According to r2SCAN+SOC, Hf4ZrC4 [I4/m] has a density of states within about 0.4 eV of the Fermi energy of 0.261 states/eV per atom.

According to rev-vdW-DF2, SnPtSe4 [P-3m1] has a density of states within about 0.4 eV of the Fermi energy of 0.215 states/eV per atom.